First-principles data

According to r2SCAN+rVV10, Zn3In2Te6 (No. 146) has an energy of formation of -0.48 eV per atom.
According to r2SCAN meta-GGA, HfRu (No. 227) has a root-mean-square Fermi velocity of 5.61 10⁵ m/s, a plasma frequency along a of 5.99 eV, a plasma frequency along b of 5.99 eV and a plasma frequency along c of 5.99 eV.
At the r2SCAN, with independent particles level, LuHgIn (No. 186) (gap: HSE06) shows a thickness for an optical density of 3 at 193 nm of 55 nm, a film's refractive index n at 193 nm of 0.79 and a film's extinction coefficient k at 193 nm of 2.10.
According to r2SCAN meta-GGA, Nd2O2(CO3) (Cmcm) has a bulk modulus of 128 GPa.
According to HSE06 hybrid DFT, K2PdAs2 (No. 63) has a theoretical band gap of 1.55 eV.
At the HSE06 hybrid DFT level, CuMg2InS4 (No. 121) shows an energy of formation of -1.10 eV per atom.
According to r2SCAN meta-GGA, Ba5In6O14 (001) (No. 36) has a surface energy of 0.74 J/m².
At the DFT (PBEsol) level, Tb2Co3Ge5 (No. 72) shows a volume of 15.7 Å³ per atom.
According to r2SCAN meta-GGA, ZnScGaO4 (No. 160) has an electronic permittivity of 4.04, a lowest optical vibration at Γ of 105 cm⁻¹, a highest vibration at Γ, with the longitudinal shift of 696 cm⁻¹ and a mean frequency of the polar vibrations of 280 cm⁻¹.
According to r2SCAN meta-GGA, Cu2In2SiS6 (No. 9) has a bulk modulus of 48 GPa.
At the r2SCAN meta-GGA level, Fe3Ir5 (No. 65) shows a chroma C* of 1, a lightness L* of 88, a redness a* of -1, a yellowness b* of 1, a least plasma energy over polarisations of 3.05 eV and a ratio of the second-greatest to the greatest of the three principal plasma energies of 0.86.
According to HSE06 hybrid DFT, Y3InO6 (No. 148) has an energy of formation of -3.19 eV per atom.